[r2SCAN] TiTaN₂ (I4₁/amd), interstitial H diffusion, at the highest saddle for diffusion within the (001) plane, H next to 1 N (remark: the real crystal is probably full of vacancies, unlike this ideal one): shortest H-N distance = 1.27 Å, distance of H from the nearest ideal N site = 1.23 Å, length of H's hop = 0.96 Å